Formula; Symmetry; System; Method; Remark; Formation energy from the elements [eV atom⁻¹]; expt.
MoSeS; C2/m; -; r2SCAN+D3(BJ); -; -0.90; -
NbPt2; Immm; -; PET-OMAD-S (machine-learned potential); -; -0.73; -
BiSbSeTe2; -; ultrathin sheet; LDA; doubtful: it includes the strain energy of another functional's geometry; -0.15; -
YAP (YAlO3); -; -; LDA; doubtful: it includes the strain energy of another functional's geometry; -3.84; formation enthalpy = -1813.4 kJ/mol (perovskite, 298 K)
Mn2ZrSnO6; R3; -; GGA-PBEsol; not the ground state; -2.08; -
ordered Sb2Se1.5S1.5; C2/m; -; PBEsol+D3; -; -0.33; -
YSc2InN4; C2/m; -; PET-MAD-S 1.6+D3(BJ) (machine-learned potential); -; -1.65; -
D022-TiGa3; I4/mmm; -; LDA; doubtful: it includes the strain energy of another functional's geometry; -0.44; -